compound & functional & remark & E_segr vs the solute in its ground-state site in bulk Cu (<0 = bound) [eV] \\
\hline
H diffusion along the Σ9 (221)[1-10] symmetric tilt grain boundary in fcc Cu & DFT-r2SCAN & this method missed its lab check & -0.20 \\